{"formula": "monoclinic AgP3S6", "sg": "P2/c", "xc": "r2SCAN+rVV10 shifted to the HSE06 gap", "long-wavelength limit of the optical refractive index n∞": 2.70, "high-frequency dielectric constant": 7.29, "index of refraction n for 589 nm light": 2.98, "long-wavelength refractive-index anisotropy": 0.504, "birefringence value (Δn) at λ = 589 nm": 0.762, "photon energy hν at the 1 per micron onset of direct absorption [eV]": 2.76}
{"formula": "monoclinic InAc2TbO6", "sg": "P21/c", "xc": "r2SCAN shifted to the HSE06 gap", "long-wavelength limit of the optical refractive index n∞": 2.00, "high-frequency dielectric constant": 4.01, "index of refraction n for 589 nm light": 2.04, "long-wavelength refractive-index anisotropy": 0.026, "birefringence value (Δn) at λ = 589 nm": 0.028, "Abbe number Vd": 42}
{"formula": "NaCr(SeO4)2", "sg": "C2/m", "xc": "r2SCAN shifted to the HSE06 gap", "long-wavelength limit of the optical refractive index n∞": 1.76, "high-frequency dielectric constant": 3.11, "index of refraction n for 589 nm light": 1.79, "long-wavelength refractive-index anisotropy": 0.031, "birefringence value (Δn) at λ = 589 nm": 0.030, "Abbe number Vd": 43}
{"formula": "monoclinic TiCuTlSe3", "sg": "P21/m", "xc": "r2SCAN shifted to the HSE06 gap", "long-wavelength limit of the optical refractive index n∞": 3.44, "high-frequency dielectric constant": 11.8, "index of refraction n for 589 nm light": 3.89, "long-wavelength refractive-index anisotropy": 0.463, "birefringence value (Δn) at λ = 589 nm": 0.801, "photon energy hν at the 1 per micron onset of direct absorption [eV]": 1.05}
{"formula": "monoclinic PbAg2Cs2F6", "sg": "C2/m", "xc": "r2SCAN shifted to the HSE06 gap", "long-wavelength limit of the optical refractive index n∞": 1.68, "high-frequency dielectric constant": 2.81, "index of refraction n for 589 nm light": 1.70, "long-wavelength refractive-index anisotropy": 0.043, "birefringence value (Δn) at λ = 589 nm": 0.046, "Abbe number Vd": 31}
{"formula": "hexagonal NbRhBa2O6", "sg": "P63/mmc", "xc": "r2SCAN shifted to the HSE06 gap", "long-wavelength limit of the optical refractive index n∞": 2.35, "high-frequency dielectric constant": 5.53, "index of refraction n for 589 nm light": 2.48, "long-wavelength refractive-index anisotropy": 0.062, "birefringence value (Δn) at λ = 589 nm": 0.089, "Abbe number Vd": 13}
{"formula": "triclinic CmCl5", "sg": "P-1", "xc": "r2SCAN+rVV10 shifted to the HSE06 gap", "long-wavelength limit of the optical refractive index n∞": 1.79, "high-frequency dielectric constant": 3.21, "index of refraction n for 589 nm light": 1.83, "long-wavelength refractive-index anisotropy": 0.241, "birefringence value (Δn) at λ = 589 nm": 0.265, "Abbe number Vd": 33}
{"formula": "Rb2CeMnO4", "sg": "P2/m", "xc": "r2SCAN+U shifted to the HSE06 gap", "long-wavelength limit of the optical refractive index n∞": 1.92, "high-frequency dielectric constant": 3.70, "index of refraction n for 589 nm light": 1.98, "long-wavelength refractive-index anisotropy": 0.169, "birefringence value (Δn) at λ = 589 nm": 0.205, "Abbe number Vd": 19}
{"formula": "orthorhombic GaCsO2", "sg": "Cmce", "xc": "r2SCAN shifted to the HSE06 gap", "long-wavelength limit of the optical refractive index n∞": 1.73, "high-frequency dielectric constant": 2.98, "index of refraction n for 589 nm light": 1.75, "long-wavelength refractive-index anisotropy": 0.007, "birefringence value (Δn) at λ = 589 nm": 0.008, "Abbe number Vd": 43}
{"formula": "TlTiO(PO4)", "sg": "Pnna", "xc": "r2SCAN shifted to the HSE06 gap", "long-wavelength limit of the optical refractive index n∞": 2.04, "high-frequency dielectric constant": 4.16, "index of refraction n for 589 nm light": 2.11, "long-wavelength refractive-index anisotropy": 0.062, "birefringence value (Δn) at λ = 589 nm": 0.079, "Abbe number Vd": 19}
{"formula": "triclinic C15H15F3N2O2S", "sg": "P-1", "xc": "r2SCAN+rVV10 shifted to the HSE06 gap", "long-wavelength limit of the optical refractive index n∞": 1.75, "high-frequency dielectric constant": 3.05, "index of refraction n for 589 nm light": 1.80, "long-wavelength refractive-index anisotropy": 0.142, "birefringence value (Δn) at λ = 589 nm": 0.190, "Abbe number Vd": 18}
{"formula": "orthorhombic PdSrRaF6", "sg": "Aea2", "xc": "r2SCAN shifted to the HSE06 gap", "long-wavelength limit of the optical refractive index n∞": 1.56, "high-frequency dielectric constant": 2.43, "index of refraction n for 589 nm light": 1.57, "long-wavelength refractive-index anisotropy": 0.031, "birefringence value (Δn) at λ = 589 nm": 0.034, "Abbe number Vd": 63}
{"formula": "SnCsIBr2 perovskite", "sg": "P4/mmm", "xc": "r2SCAN+rVV10 shifted to the HSE06 gap", "long-wavelength limit of the optical refractive index n∞": 2.71, "high-frequency dielectric constant": 7.36, "index of refraction n for 589 nm light": 2.73, "long-wavelength refractive-index anisotropy": 0.561, "birefringence value (Δn) at λ = 589 nm": 0.135, "photon energy hν at the 1 per micron onset of direct absorption [eV]": 0.60}
{"formula": "orthorhombic CdTl2Br4", "sg": "Pbam", "xc": "r2SCAN+rVV10 shifted to the HSE06 gap", "long-wavelength limit of the optical refractive index n∞": 2.12, "high-frequency dielectric constant": 4.52, "index of refraction n for 589 nm light": 2.21, "long-wavelength refractive-index anisotropy": 0.073, "birefringence value (Δn) at λ = 589 nm": 0.088, "Abbe number Vd": 17}
{"formula": "cubic ThK2TeO6", "sg": "Fm-3m", "xc": "r2SCAN shifted to the HSE06 gap", "long-wavelength limit of the optical refractive index n∞": 1.84, "high-frequency dielectric constant": 3.37, "index of refraction n for 589 nm light": 1.86, "Abbe number Vd": 47, "photon energy hν at the 1 per micron onset of direct absorption [eV]": 5.77, "calculated E_onset − Eg [eV]": 0.71}
{"formula": "Gd2Ag2TeSe3", "sg": "Cm", "xc": "r2SCAN+rVV10 shifted to the HSE06 gap", "long-wavelength limit of the optical refractive index n∞": 2.89, "high-frequency dielectric constant": 8.32, "index of refraction n for 589 nm light": 3.42, "long-wavelength refractive-index anisotropy": 0.085, "birefringence value (Δn) at λ = 589 nm": 0.112, "photon energy hν at the 1 per micron onset of direct absorption [eV]": 2.05}
{"formula": "TiV(PO4)2", "sg": "P1", "xc": "r2SCAN+U shifted to the HSE06 gap", "long-wavelength limit of the optical refractive index n∞": 1.88, "high-frequency dielectric constant": 3.55, "index of refraction n for 589 nm light": 1.91, "long-wavelength refractive-index anisotropy": 0.182, "birefringence value (Δn) at λ = 589 nm": 0.131, "photon energy hν at the 1 per micron onset of direct absorption [eV]": 1.67}
{"formula": "monoclinic Al2InBr8", "sg": "C2/m", "xc": "r2SCAN+rVV10 shifted to the HSE06 gap", "long-wavelength limit of the optical refractive index n∞": 2.10, "high-frequency dielectric constant": 4.43, "index of refraction n for 589 nm light": 1.93, "long-wavelength refractive-index anisotropy": 0.344, "birefringence value (Δn) at λ = 589 nm": 0.135, "photon energy hν at the 1 per micron onset of direct absorption [eV]": 0.99}
{"formula": "tetragonal BiTlRb2O4", "sg": "I-4", "xc": "r2SCAN shifted to the HSE06 gap", "long-wavelength limit of the optical refractive index n∞": 2.14, "high-frequency dielectric constant": 4.58, "index of refraction n for 589 nm light": 2.62, "long-wavelength refractive-index anisotropy": 0.115, "birefringence value (Δn) at λ = 589 nm": 0.130, "photon energy hν at the 1 per micron onset of direct absorption [eV]": 2.37}
{"formula": "orthorhombic Sn2Tl2KBr7", "sg": "Imm2", "xc": "r2SCAN+rVV10 shifted to the HSE06 gap", "long-wavelength limit of the optical refractive index n∞": 2.23, "high-frequency dielectric constant": 4.98, "index of refraction n for 589 nm light": 2.59, "long-wavelength refractive-index anisotropy": 0.234, "birefringence value (Δn) at λ = 589 nm": 0.617, "photon energy hν at the 1 per micron onset of direct absorption [eV]": 2.27}
{"formula": "tetragonal AgBCl4", "sg": "P-42c", "xc": "r2SCAN+rVV10 shifted to the HSE06 gap", "long-wavelength limit of the optical refractive index n∞": 1.71, "high-frequency dielectric constant": 2.92, "index of refraction n for 589 nm light": 1.73, "long-wavelength refractive-index anisotropy": 0.007, "birefringence value (Δn) at λ = 589 nm": 0.009, "Abbe number Vd": 44}
{"formula": "Sr(SCN)2", "sg": "C2/c", "xc": "r2SCAN shifted to the HSE06 gap", "long-wavelength limit of the optical refractive index n∞": 1.91, "high-frequency dielectric constant": 3.66, "index of refraction n for 589 nm light": 1.97, "long-wavelength refractive-index anisotropy": 0.455, "birefringence value (Δn) at λ = 589 nm": 0.505, "Abbe number Vd": 24}
{"formula": "Li2LaGdF8", "sg": "I-4", "xc": "r2SCAN shifted to the HSE06 gap", "long-wavelength limit of the optical refractive index n∞": 1.48, "high-frequency dielectric constant": 2.18, "index of refraction n for 589 nm light": 1.48, "long-wavelength refractive-index anisotropy": 0.016, "birefringence value (Δn) at λ = 589 nm": 0.017, "Abbe number Vd": 120}
{"formula": "monoclinic MgAg2P2S6", "sg": "C2/c", "xc": "r2SCAN shifted to the HSE06 gap", "long-wavelength limit of the optical refractive index n∞": 2.39, "high-frequency dielectric constant": 5.69, "index of refraction n for 589 nm light": 2.50, "long-wavelength refractive-index anisotropy": 0.325, "birefringence value (Δn) at λ = 589 nm": 0.379, "Abbe number Vd": 16}
{"formula": "XeF3", "sg": "P21/c", "xc": "r2SCAN+rVV10 shifted to the HSE06 gap", "long-wavelength limit of the optical refractive index n∞": 1.74, "high-frequency dielectric constant": 3.02, "index of refraction n for 589 nm light": 1.77, "long-wavelength refractive-index anisotropy": 0.156, "birefringence value (Δn) at λ = 589 nm": 0.167, "Abbe number Vd": 29}
{"formula": "LiTiON", "sg": "Pmmn", "xc": "r2SCAN shifted to the HSE06 gap", "long-wavelength limit of the optical refractive index n∞": 2.70, "high-frequency dielectric constant": 7.28, "index of refraction n for 589 nm light": 2.97, "long-wavelength refractive-index anisotropy": 0.560, "birefringence value (Δn) at λ = 589 nm": 0.814, "photon energy hν at the 1 per micron onset of direct absorption [eV]": 2.40}
{"formula": "Pb2Gd2O7", "sg": "Fd-3m", "xc": "r2SCAN shifted to the HSE06 gap", "long-wavelength limit of the optical refractive index n∞": 2.19, "high-frequency dielectric constant": 4.80, "index of refraction n for 589 nm light": 2.29, "photon energy hν at the 1 per micron onset of direct absorption [eV]": 2.95, "calculated E_onset − Eg [eV]": 0.69, "photon energy hν at the 10 per micron onset of direct absorption [eV]": 3.52}
{"formula": "orthorhombic CuNdSrS3", "sg": "Pnma", "xc": "r2SCAN shifted to the HSE06 gap", "long-wavelength limit of the optical refractive index n∞": 2.43, "high-frequency dielectric constant": 5.92, "index of refraction n for 589 nm light": 2.60, "long-wavelength refractive-index anisotropy": 0.094, "birefringence value (Δn) at λ = 589 nm": 0.095, "photon energy hν at the 1 per micron onset of direct absorption [eV]": 2.63}
{"formula": "La2BiAsO6", "sg": "Cmc21", "xc": "r2SCAN shifted to the HSE06 gap", "long-wavelength limit of the optical refractive index n∞": 2.08, "high-frequency dielectric constant": 4.31, "index of refraction n for 589 nm light": 2.13, "long-wavelength refractive-index anisotropy": 0.047, "birefringence value (Δn) at λ = 589 nm": 0.051, "Abbe number Vd": 25}
{"formula": "tetragonal ReCsO2F4", "sg": "P-421m", "xc": "r2SCAN+rVV10 shifted to the HSE06 gap", "long-wavelength limit of the optical refractive index n∞": 1.58, "high-frequency dielectric constant": 2.48, "index of refraction n for 589 nm light": 1.60, "long-wavelength refractive-index anisotropy": 0.008, "birefringence value (Δn) at λ = 589 nm": 0.007, "Abbe number Vd": 33}
{"formula": "monoclinic Sc2Ag2CeS6", "sg": "C2/m", "xc": "r2SCAN shifted to the HSE06 gap", "long-wavelength limit of the optical refractive index n∞": 2.65, "high-frequency dielectric constant": 7.05, "index of refraction n for 589 nm light": 3.12, "long-wavelength refractive-index anisotropy": 0.141, "birefringence value (Δn) at λ = 589 nm": 0.292, "photon energy hν at the 1 per micron onset of direct absorption [eV]": 2.07}
{"formula": "triclinic C10H12N2O11S2U", "sg": "P-1", "xc": "r2SCAN+rVV10 shifted to the HSE06 gap", "long-wavelength limit of the optical refractive index n∞": 1.71, "high-frequency dielectric constant": 2.94, "index of refraction n for 589 nm light": 1.75, "long-wavelength refractive-index anisotropy": 0.190, "birefringence value (Δn) at λ = 589 nm": 0.218, "Abbe number Vd": 30}